Calculated properties

Calculations on Rh₅Pb (Cmmm, no. 65) with DFT-PBEsol yield a density of states within about 0.4 eV of the Fermi level of 1.289 states/eV per atom.

With DFT-r2SCAN, we obtain for In₂Ga₂AsPSb₂ (P2, no. 3) (1/1 superlattice) a reflectance at 589 nm of 35.16 %, a refractive index at 589 nm of 3.684, an extinction coefficient at 589 nm of 0.887, a refractive index at 193 nm of 1.037 and an extinction coefficient at 193 nm of 2.400.